Simulation summary

| formula | symmetry | method | heat of formation [eV atom⁻¹] |
|---|---|---|---|
| ordered Sn0.25Si0.25Ge0.5 | Cm, monoclinic | PET-OMat-S (machine-learned potential) | 0.08 |
| AlCu3Ag | R3m, rhombohedral | PET-OMat-S (machine-learned potential) | 0.01 |